DFT results

Within a mean-field microkinetic model on optB88-vdW//rev-vdW-DF2 (worse than guessing on published processes), AB-type thermal ALD of Mo on the Mo(321) substrate (A = Mo(N(CH3)2)4, B = B2H6) (doses: 10 Pa for 2 s then 100 Pa for 10 s, with 5 s purges) (remark: this model missed its lab check; every site acts as a step edge in the model; the model has no sink for the precursor's carbon, so any that stays limits growth; saturation is unsure, as dense layers rebuild the surface; no growth of Mo, with solid B favoured; that may be false, as this functional puts deposition too far uphill; not yet steady) is found to have a net Mo deposition per ALD cycle at 300 °C of 0.00 atoms/nm².

thermal ALD of Mo3Si on Si-terminated Mo3Si(110) from MoF6, then SiH4 (doses: 10 Pa for 2 s then 100 Pa for 10 s, with 5 s purges) was studied in a mean-field microkinetic model on r2SCAN+rVV10//rev-vdW-DF2 (worse than guessing on published processes) (remark: this model missed its lab check; some by-products' volatility is assumed; saturation is unsure, as dense layers rebuild the surface; no growth of Mo3Si; that may be false, as this functional puts deposition too far uphill), where its net Mo deposition per ALD cycle at 100 °C equals 0.081 atoms/nm² and its net Si deposition per ALD cycle at 100 °C equals 0.16 atoms/nm².